Calculated properties

| crystal | space group | case | functional | calculated VBM–CBM gap [eV] | experiment |
|---|---|---|---|---|---|
| ZrGe | Pnma | - | HSE03 | 0.00 | band gap = 0 eV (metallic, no gap) |
| CdCuS$_{3}$Sc | Cm, no. 8 | - | r²SCAN | 1.67 | - |
| Sr2Cu2InSi | P4mm | on the lattice of Sr2Ir2InSi | HSE | 0.00 | - |
| Zn4SSeTe2 | R3m | - | TASK | 1.74 | - |